Computed values

1. body-centered cubic Mg: r2SCAN meta-GGA unscreened plasma frequency 8.3 eV, root-mean-square Fermi velocity 1.23 ×10⁶ m/s, DOS at EF summed over both spin channels 0.39 per eV per atom, electron-phonon coupling parameter λep 0.43, electron-phonon coupling parameter for transport 0.41, λtr-weighted median phonon energy 7.7 meV; vs experiment: Mg (hcp, P63/mmc): electron–phonon coupling constant 0.29 (tunnelling, proximity tunnel effect)
2. intermetallic RuSn2 (I4/mcm): r2SCAN meta-GGA ħω_p,a 5.9 eV, ħω_p,c 4.7 eV
3. Zr2NiAsP (P6_3/mmc): r2SCAN meta-GGA unscreened plasma frequency 2.3 eV, root-mean-square Fermi velocity 0.46 ×10⁶ m/s, DOS at EF summed over both spin channels 0.16 per eV per atom, electron-phonon coupling parameter λep 0.19, electron-phonon coupling parameter for transport 0.20, λtr-weighted median phonon energy 19 meV
4. Ba3BiO (Pm-3m): r2SCAN meta-GGA unscreened plasma frequency 3.4 eV, root-mean-square Fermi velocity 0.50 ×10⁶ m/s, DOS at EF summed over both spin channels 0.57 per eV per atom, electron-phonon coupling parameter λep 0.40, electron-phonon coupling parameter for transport 0.42, λtr-weighted median phonon energy 8.5 meV